{"formula": "HfFe5", "sg": "F-43m", "case": "under uniaxial strain of +1.2% in the [110] direction", "xc": "PET-OMat-S (machine-learned potential)", "energy relative to the unstrained cell [meV/atom]": 1.048, "uniaxial stress, positive in tension [GPa]": 2.160}
{"formula": "Mg3TaN3", "sg": "Cmcm", "case": "(100)-plane biaxial strain: -1%", "xc": "PBEsol", "energy relative to the unstrained cell [meV/atom]": 0.994, "mean in-plane stress, positive in tension [GPa]": -1.228}
{"formula": "PSeCl", "sg": "R3m", "xc": "r2SCAN+D3(BJ)", "hole mass (harmonic mean over directions) [m_e]": 0.722}
{"formula": "Ge8SiC", "sg": "Imm2", "xc": "PBEsol", "remark": "without LO-TO splitting", "top optical phonon [cm⁻¹]": 476}
{"formula": "PtPd2", "sg": "P-3m1", "case": "(0001)-plane biaxial strain: +1%", "xc": "HSE12s", "remark": "without LO-TO splitting", "top optical phonon [cm⁻¹]": 197}
{"formula": "YScCS", "sg": "P-6m2", "xc": "PBEsol", "remark": "without LO-TO splitting", "top optical phonon [cm⁻¹]": 567}
{"formula": "PtAu", "sg": "R-3m", "xc": "r2SCAN+rVV10", "volume [Å³ per atom]": 16.1}
{"formula": "Cs2YSbTe4", "sg": "P2/m", "xc": "r2SCAN", "lowest optical phonon at the zone centre (negative if imaginary) [cm⁻¹]": 31.32, "mean electronic relative permittivity": 8.027, "long-wavelength refractive index (mean over directions)": 2.833}
{"formula": "SrYPt2", "sg": "Amm2", "xc": "r2SCAN", "density [g/cm³]": 9.775, "mean distance to the nearest neighbour [Å]": 2.914, "lattice constant a [Å]": 4.397, "lattice constant b [Å]": 3.960, "lattice constant c [Å]": 11.06, "mean distance from the Sr site to its 7 nearest neighbours [Å]": 3.091}
{"formula": "FrLuO2", "sg": "P63/mmc", "xc": "r2SCAN+D3(BJ)", "static permittivity": 18.5}
{"formula": "Cd3S2Te", "sg": "P3m1", "xc": "PBEsol", "remark": "without LO-TO splitting", "top optical phonon [cm⁻¹]": 286}
{"formula": "AuIn2SbTe2", "sg": "I-4m2", "xc": "rev-vdW-DF2", "volume [Å³ per atom]": 35.3}
{"formula": "Y4Ti4Ga3Ge", "sg": "I4mm", "case": "keeping the Y4Ti4Si3Ge lattice", "xc": "PBEsol", "lowest optical phonon at the zone centre (negative if imaginary) [cm⁻¹]": 93.08}
{"formula": "MgVO3", "sg": "Cmcm", "xc": "r2SCAN", "lattice constant a [Å]": 5.252, "lattice constant b [Å]": 10.10, "lattice constant c [Å]": 5.226, "density [g/cm³]": 2.953, "mean distance to the nearest neighbour [Å]": 1.823}
{"formula": "ordered MgTe0.25Se0.75", "sg": "Pm-3m", "case": "(111)-plane biaxial strain: -2%", "xc": "PBEsol+D3(BJ)-ATM", "volume [Å³ per atom]": 20.4}
{"formula": "Na2AgAsO4", "sg": "I-4", "xc": "DSH", "computed band gap [eV]": 4.82}